DFT results

KNbWO6 (P2)
functional: r2SCAN meta-GGA
density: 5.61 g/cm³
energy above competing phases: -9 meV/atom
cohesive energy: 6.19 eV/atom

FeRhIr (Cmmm)
functional: r2SCAN meta-GGA
density: 14.44 g/cm³
cohesive energy: 5.85 eV/atom
states at Fermi level: 0.846 per eV per atom

Ge5As2Te (Imm2)
functional: r2SCAN+rVV10
density: 5.39 g/cm³
cohesive energy: 3.60 eV/atom
states at Fermi level: 0.084 per eV per atom

Sr3Bi2 (R-3c)
functional: r2SCAN+rVV10
density: 4.96 g/cm³
energy above competing phases: 100 meV/atom
cohesive energy: 3.20 eV/atom

BeWO4 (F-43m)
functional: r2SCAN meta-GGA
density: 3.58 g/cm³
energy above competing phases: 45 meV/atom
cohesive energy: 6.34 eV/atom

Y3B10C4 (Amm2), NM calculation
functional: r2SCAN meta-GGA
density: 3.98 g/cm³
cohesive energy: 6.58 eV/atom
states at Fermi level: 0.17 per eV per atom

LaRuIn5 (P4/mmm)
functional: r2SCAN meta-GGA
density: 7.96 g/cm³
energy above competing phases: -6 meV/atom
cohesive energy: 3.61 eV/atom
states at Fermi level: 0.37 per eV per atom

Mn7WO12 (Im-3)
functional: r2SCAN meta-GGA
density: 6.24 g/cm³
energy above competing phases: 403 meV/atom
cohesive energy: 4.98 eV/atom
states at Fermi level: 0.16 per eV per atom

RbBaCrO4 (Ama2)
functional: r2SCAN+U
density: 4.25 g/cm³
energy above competing phases: 88 meV/atom

alpha-MnAs (P63/mmc)
functional: r2SCAN meta-GGA
density: 6.21 g/cm³
cohesive energy: 3.50 eV/atom
states at Fermi level: 0.397 per eV per atom
experimental value: density 6.18 g/cm³

LaPtAu (Pmma)
functional: r2SCAN+rVV10
density: 12.79 g/cm³
energy above competing phases: 51 meV/atom
cohesive energy: 5.68 eV/atom
states at Fermi level: 0.47 per eV per atom

Cs2RbNpO5 (P4/mmm)
functional: r2SCAN meta-GGA
density: 5.80 g/cm³
energy above competing phases: 14 meV/atom
cohesive energy: 4.66 eV/atom